Simulation summary

amorphous GaZnO_x (Ga/Zn = 1/5), Zn atom (bonded to 4 O; 3.09 Å from the defect) at an O vacancy holding one H (charge -1; as H on metal; the missing O was bonded to 1 Ga and 3 Zn; nearest metals Ga at 1.7 Å, Zn at 1.8 Å, Zn at 2.3 Å, Zn at 2.6 Å and Zn at 3.1 Å)
functional: DFT (r2SCAN)
remark: such values missed their lab check; a learned potential made the glass; it may ionize in a larger cell; metals trap two of the electrons, and in HSE06 such forms are almost never as stable as charge +1
nuclear quadrupole coupling constant C_Q of ⁶⁷Zn: 18.3 MHz
EFG asymmetry parameter η: 0.85